Formula & Space group & Case & Theory & Result \\
\hline
HfIrIn5 & P4/mmm & - & MS-B86bl & density of states within about 0.2 eV of the Fermi level 0.440 states/eV per atom \\
tetragonal V5Cr3 & P4/mmm, tetragonal & - & rSCAN & density of states within about 0.2 eV of the Fermi level 1.155 states/eV per atom \\
tetragonal Sc3PtNi2 & P4/mmm, tetragonal & - & PBEsol & density of states within about 0.2 eV of the Fermi level 0.606 states/eV per atom \\
rhombohedral RbIn2TiCl6 & R3, rhombohedral & ε_biax = +1.5% in the (0001) plane, all other strains zero & r2SCAN & density of states within about 0.2 eV of the Fermi level 0.509 states/eV per atom; spin polarisation near the Fermi level 100 %; largest spin moment on one atom 0.816 μB \\
monoclinic Ag3Pd2Sn & C2, monoclinic & - & HSE06 & density of states within about 0.2 eV of the Fermi level 0.283 states/eV per atom \\
orthorhombic Ti5Si & Cmmm, orthorhombic & 5 GPa & PBEsol & density of states within about 0.2 eV of the Fermi level 1.284 states/eV per atom; enthalpy relative to the R32 structure 14.57 meV/atom \\
orthorhombic Ba3BiAs4 & Immm, orthorhombic & uniaxial strain ε = +0.75% along [001] & HISS & density of states within about 0.2 eV of the Fermi level 0.190 states/eV per atom; energy relative to the unstrained cell 0.293 meV/atom; uniaxial stress, positive in tension 0.386 GPa \\
monoclinic RbRh3O6 & C2/m, monoclinic & - & LDA & density of states within about 0.2 eV of the Fermi level 0.807 states/eV per atom \\
HfPdAg & I4mm & - & PBEsol & density of states within about 0.2 eV of the Fermi level 0.375 states/eV per atom; mean Fermi velocity 5.255 10⁵ m/s \\
monoclinic Hf2ReS3Se3 & Cm, monoclinic & - & HISS & density of states within about 0.2 eV of the Fermi level 0.100 states/eV per atom \\
tetragonal PtNi4 & I4/m, tetragonal & - & v2-sregTM & density of states within about 0.2 eV of the Fermi level 1.270 states/eV per atom; spin polarisation near the Fermi level -72.90 %; largest spin moment on one atom 0.704 μB \\
orthorhombic MgNi5 & Cmmm, orthorhombic & - & PBEsol & density of states within about 0.2 eV of the Fermi level 1.299 states/eV per atom; spin polarisation near the Fermi level -61.86 %; largest spin moment on one atom 0.421 μB; magnetocrystalline anisotropy (positive for an easy axis) -0.009 meV/atom; magnetocrystalline anisotropy per volume (positive for an easy axis) -0.123 MJ/m³; orbital moment of the most magnetic element 0.032 μB \\